Calculated properties

Formula; Symmetry; Theory; Mean atomic volume [Å3/atom]
rhombohedral HgCuLuSe3; #160; GGA-PBE; 25.7